DFT results

1. orthorhombic CaLa$_2$Te$_3$ (space group Immm): r²SCAN+rVV10 unscreened intraband plasma energy 3.81 eV, unscreened plasma energy (minimum over polarisation directions) 2.97 eV, lowest bulk plasmon energy 10.10 eV, fraction of incident sunlight absorbed by an opaque specimen 62 %, T$_{vis}$ of a 10 nm film 78 %, width of the energy range where the principal components of Re ε differ in sign 0.00 eV
2. rhombohedral Zr$_2$AlN (space group R$\bar{3}$m): r2SCAN unscreened intraband plasma energy 4.15 eV, lowest bulk plasmon energy 15.85 eV, fraction of incident sunlight absorbed by an opaque specimen 45 %, T$_{vis}$ of a 10 nm film 20 %, width of the energy range where the principal components of Re ε differ in sign 0.00 eV, mean interband ε″ (800–2500 nm) 25
3. SrRh6SiP3 (space group P-6m2): r2SCAN unscreened intraband plasma energy 3.25 eV, unscreened plasma energy (minimum over polarisation directions) 3.16 eV, lowest bulk plasmon energy 18.58 eV, fraction of incident sunlight absorbed by an opaque specimen 47 %, T$_{vis}$ of a 10 nm film 22 %, width of the energy range where the principal components of Re ε differ in sign 0.00 eV
4. monoclinic Mg$_8$InGa$_2$ (space group C2/m): r2SCAN unscreened intraband plasma energy 5.58 eV, unscreened plasma energy (minimum over polarisation directions) 5.38 eV, lowest bulk plasmon energy 11.92 eV, −ε$_1$/ε$_2$ at 633 nm 0.68, fraction of incident sunlight absorbed by an opaque specimen 24 %, T$_{vis}$ of a 10 nm film 11 %
5. TiPd4Al3 (space group R-3m): r2SCAN unscreened intraband plasma energy 3.54 eV, unscreened plasma energy (minimum over polarisation directions) 3.48 eV, lowest bulk plasmon energy 16.18 eV, −ε$_1$/ε$_2$ at 633 nm 0.38, fraction of incident sunlight absorbed by an opaque specimen 41 %, T$_{vis}$ of a 10 nm film 31 %
6. rhombohedral GaZr$_4$Se$_8$ (space group R$\bar{3}$m): r²SCAN+rVV10 unscreened intraband plasma energy 2.12 eV, unscreened plasma energy (minimum over polarisation directions) 0.84 eV, lowest bulk plasmon energy 18.37 eV, fraction of incident sunlight absorbed by an opaque specimen 65 %, T$_{vis}$ of a 10 nm film 32 %, width of the energy range where the principal components of Re ε differ in sign 0.21 eV
7. hexagonal Ta$_2$NbAlB$_8$ (space group P6/mmm): r2SCAN unscreened intraband plasma energy 5.95 eV, unscreened plasma energy (minimum over polarisation directions) 4.94 eV, lowest bulk plasmon energy 23.88 eV, −ε$_1$/ε$_2$ at 633 nm 0.27, fraction of incident sunlight absorbed by an opaque specimen 36 %, T$_{vis}$ of a 10 nm film 24 %
8. tetragonal NiPd$_2$Pt (space group P4/mmm): r2SCAN unscreened intraband plasma energy 6.42 eV, unscreened plasma energy (minimum over polarisation directions) 5.58 eV, −ε$_1$/ε$_2$ at 633 nm 0.98, fraction of incident sunlight absorbed by an opaque specimen 24 %, T$_{vis}$ of a 10 nm film 23 %, width of the energy range where the principal components of Re ε differ in sign 0.00 eV